* C2 adsorbed on Ru(10-15) with an O precoverage of 8.9 nm⁻², 1.35 nm² cell: optB88-vdW//rev-vdW-DF2 (remark: the same calculation in rev-vdW-DF2 missed its lab check on clean surfaces; the layer rearranges into a higher form than its reference, and a lower one may exist; the search may have missed a lower arrangement of the layer) E_f (vs. CH4(g), H2(g)) 3.29 eV, ΔΔE_ads vs. clean surface (positive = weaker binding) 1.24 eV
* Hf(HN(CH3)2)(N(CH3)2)CpN adsorbed on Hf/N-terminated HfN(100): RPBE//rev-vdW-DF2 (remark: the same calculation in rev-vdW-DF2 missed its lab check; some starts fell apart, so it may be short-lived) ΔE_f [Hf(s), CH4(g), NH3(g), H2(g) reference] 9.03 eV
* SiH3SiH2SiH2 adsorbed on Si-terminated Mo3Si(110) precovered with 8.9 Cl per nm², 1.35 nm² cell: r²SCAN+rVV10//rev-vdW-DF2 (remark: the same calculation in rev-vdW-DF2 missed its lab check on clean surfaces; the surface itself rearranges; the layer rearranges into a higher form than its reference, and a lower one may exist; an adsorbed state may be short-lived) E_f (vs. SiH4(g), H2(g)) 0.37 eV
* SiH3 adsorbed on Ir(111) with an Cl precoverage of 7.8 nm⁻², 1.03 nm² cell: r²SCAN+rVV10//rev-vdW-DF2 (remark: the same calculation in rev-vdW-DF2 missed its lab check on clean surfaces; a bond is so stretched that an adsorbate may be little more than its pieces; the layer rearranges into a higher form than its reference, and a lower one may exist; an adsorbed state may be short-lived; the search may have missed a lower arrangement of the layer) E_f (vs. SiH4(g), H2(g)) -1.66 eV
* adsorbed Co(CO)3 on Si-terminated CoSi2(111) carrying 5.4 pre-adsorbed N per nm², 1.12 nm² cell: r²SCAN+rVV10//rev-vdW-DF2 (remark: the same calculation in rev-vdW-DF2 missed its lab check on clean surfaces; the surface itself rearranges; the layer has a lower arrangement that the search missed; may include a further rebuilding of the surface; the layer is metastable) ΔE_f [Co(s), CH4(g), H2O(g), H2(g) reference] 4.67 eV
* NH2N/Pt(111) adsorption system: RPBE//rev-vdW-DF2 (remark: the same calculation in rev-vdW-DF2 missed its lab check) E_f (vs. NH3(g), H2(g)) 2.26 eV
* CH3CH(CH3)N adsorbed on Al/Cu-terminated η2-CuAl(001) (axes b < c < a): r²SCAN+rVV10//rev-vdW-DF2 (remark: the same calculation in rev-vdW-DF2 missed its lab check) formation energy taking CH4(g), NH3(g) and H2(g) as reference states 1.81 eV
* RhCp adsorbed on Rh(100): optB88-vdW//rev-vdW-DF2 (remark: the same calculation in rev-vdW-DF2 missed its lab check) ΔE_f (vs. Rh(s), CH4(g), H2(g)) 4.38 eV
* V_O near the SiO2/Si0.75Ge0.25(110) interface, Si0.75Ge0.25 strained to Si, 5.1 Å into the amorphous SiO2 from interface 1, at a site bonded to 2 Si, Fermi level at the VBM of Si0.75Ge0.25, against O2 molecules: HISS (remark: one site in one model; not checked against measurements) defect formation energy in charge state 0 5.87 eV
* F_i in a-In-Ga-Zn-O (In:Ga:Zn = 1:3:2), at a site where it rests at charge -1 as a fluoride ion, with F bonded to Ga at 2.00 Å, In at 2.24 Å, Fermi level at the conduction band minimum, against ½F2: HSE06 hybrid DFT (remark: a learned potential made the glass; not checked against measurements; one site in one model) formation energy in charge state -1 -3.60 eV
* Al(CH3)3Cl adsorbate on Ni2Al3(10-11), Al-terminated: optB88-vdW//rev-vdW-DF2 (remark: the same calculation in rev-vdW-DF2 missed its lab check; some starts fell apart, so it may be short-lived) ΔE_f [Al(s), CH4(g), HCl(g), H2(g) reference] -1.24 eV
* amorphous InGaZnO4 containing an O_i defect, at a site where it rests at charge 0 as a peroxide ion, with O bonded to Ga at 1.85 Å, In at 2.28 Å, In at 2.29 Å, and O bonded to Zn at 1.96 Å, In at 2.22 Å, Fermi level at the conduction band minimum, against ½O2: r2SCAN meta-GGA (remark: a learned potential made the glass; not checked against measurements, and a related check on crystals missed; one site in one model; a lower form exists) formation energy in charge state -2 -0.55 eV
* CH2C(C)CH adsorbed on Al-terminated D023-ZrAl3(110): r²SCAN+rVV10//rev-vdW-DF2 (remark: the same calculation in rev-vdW-DF2 missed its lab check) E_f (vs. CH4(g), H2(g)) 5.06 eV
* O_i in the interfacial region of SiO2 on Si(110), 1.2 Å into the Si from interface 2, bonded to 2 Si at charge 0, bonded to 2 Si at charge -2, Fermi level at the VBM of Si, against O2 molecules: HISS (remark: one site in one model; not checked against measurements) defect formation energy in charge state 0 -3.84 eV
* NbCp adsorbed on Si-terminated NbSi2(10-12) precovered with 15.6 Si per nm², 1.53 nm² cell: r²SCAN+rVV10//rev-vdW-DF2 (remark: the same calculation in rev-vdW-DF2 missed its lab check on clean surfaces; the layer is metastable) ΔE_f (vs. Nb(s), CH4(g), H2(g)) 3.98 eV, ΔΔE_ads vs. clean surface (positive = weaker binding) 0.27 eV
* interstitial hydrogen near the interface between amorphous Al2O3 and bixbyite In2O3(001), 0.9 Å into the bixbyite In2O3 from interface 1, bonded to 1 O at charge +1, bonded to 1 Al + 1 In at charge -1, Fermi level at the VBM of bixbyite In2O3, against H2 molecules: HISS (remark: one site in one model; includes a wider rearrangement of the stack; its depth differs with its charge; not checked against measurements) defect formation energy in charge state +1 -4.52 eV
* CH2CH(CH2)N adsorbate on NiAl(100), Al-terminated: RPBE//rev-vdW-DF2 (remark: the same calculation in rev-vdW-DF2 missed its lab check) formation energy taking CH4(g), NH3(g) and H2(g) as reference states 2.35 eV
* an O vacancy holding one H in amorphous In-Sn-Zn oxide (In:Sn:Zn = 4:1:1), mean over sites, Fermi level at the conduction band minimum, against ½O2 and ½H2: r2SCAN meta-GGA (remark: a learned potential made the glass; not checked against measurements; some of its traps are shallow in r2SCAN, and may ionise in a larger cell; at some sites another trap is over 1 eV lower) formation energy in charge state -1 5.08 eV
* Cl_i in a-In-Ga-Zn-O (In:Ga:Zn = 1:2:1), at a site where it rests at charge -1 as a chloride ion, with Cl bonded to In at 2.56 Å, In at 2.68 Å, Fermi level at the conduction band minimum, against ½Cl2: r2SCAN meta-GGA (remark: a learned potential made the glass; not checked against measurements; one site in one model) formation energy in charge state -1 -1.52 eV
* HCOO adsorbed on Mo(110) already carrying 1.7 (CH3)3CN adsorbates per square nanometre, 1.75 nm² cell: optB88-vdW//rev-vdW-DF2 (remark: the same calculation in rev-vdW-DF2 missed its lab check on clean surfaces) formation energy taking H2O(g), CH4(g) and H2(g) as reference states -0.39 eV
* SiH3SiHSiH3 adsorbed on Ru/Si-terminated CsCl-type RuSi(110) precovered with 2.1 tmm per nm², 0.97 nm² cell, tmm: trimethylenemethane: r²SCAN+rVV10//rev-vdW-DF2 (remark: the same calculation in rev-vdW-DF2 missed its lab check on clean surfaces; the surface itself rearranges; a bond is so stretched that an adsorbate may be little more than its pieces; the layer rearranges into a higher form than its reference, and a lower one may exist) E_f (vs. SiH4(g), H2(g)) -2.87 eV
* O vacancy near the amorphous ZrO2/amorphous Al2O3 interface, 0.1 Å into the amorphous Al2O3 from interface 1, at a site bonded to 2 Al + 1 Zr, Fermi level at the VBM of amorphous ZrO2, against O2 molecules: HSE06 hybrid DFT (remark: one site in one model; includes a wider rearrangement of the stack; not converged with the cell's size; a lower structure may be missing; not checked against measurements) defect formation energy in charge state +2 -1.78 eV
* W vacancy (V_W) close to the interface between amorphous HfO2 and the underlying monolayer WSe2, 3.2 Å into the monolayer WSe2 from interface 1, at a site bonded to 6 Se, Fermi level at the VBM of monolayer WSe2, against bcc W: r²SCAN+rVV10 (remark: one site in one model; not checked against measurements) defect formation energy in charge state -1 5.36 eV
* Ga replacing Al near the interface between an Al2O3 overlayer and cation-terminated In0.5Ga0.5As(001), 1.6 Å into the amorphous Al2O3 from interface 2, the lower cation-terminated (001) face of In0.5Ga0.5As against Al2O3, at a site bonded to 4 O, Fermi level at the VBM of In0.5Ga0.5As, against α-Ga and fcc Al: HISS (remark: one site in one model; includes a wider rearrangement of the stack; a hybrid's energy for a metal is a doubtful reference; not checked against measurements) defect formation energy in charge state 0 2.45 eV